Task: estimate the r²SCAN+rVV10 result for rhombohedral Ba8RhAs3Br4 (R-3m).
Answer: average electron effective mass 1.20 m0